Calculated properties

## CuAu2Te4 (C2/m)
BEEF-vdW results
remark: doubtful: it includes the strain energy of another functional's geometry
formation energy: 0.07 eV/atom

## Ru3Pt2 (I4/mmm)
GAM results
density of states within about 0.4 eV of the Fermi level: 1.243 states/eV per atom

## LaNi2Ga (P63/mmc), (10-10) slab, thickness t = 14.4 Å
PBEsol results
surface energy: 1.76 J/m2

## SrPdAg4 (F-43m), Y incorporated on the Sr sublattice, on 1 of 4 sublattice sites
rVV10 results
remark: doubtful: it includes the strain energy of another functional's geometry
substitution energy: -0.46 eV